Computed values

DFT (r2SCAN) gives NaTiO2 [P63/mmc] a reflectance difference between polarizations at 633 nm of 22 points, an average interband ε_2 from 800 to 2500 nm of 2.8, an average 700–1350 nm optical absorption per particle volume for a small spherical nanoparticle in water of 28.3 μm² per μm³ and an average 400–700 nm optical absorption per particle volume for a small spherical nanoparticle in water of 3.3 μm² per μm³.
r2SCAN+rVV10 predicts that tetragonal Sr3Ag8TiNb3O13 [P4/n] has a reflectance difference between polarizations at 633 nm of 12 points.